DFT-r2SCAN gives interstitial nitrogen at the commensurate Ru(0001)/Al3Sc(111) interface (1 solute per 0.87 nm², 3:13 surface unit cell match, twist angle 16.1°, Ru strain 2.7% and 2.7%) (remark: not checked against measurements; an idealized interface, with no sites tried inside the Ru; the conductor would break within itself first) a free-surface segregation energy from an interstitial site in bulk Al3Sc (negative if bound) (solute on the Ru fracture surface) of -0.81 eV.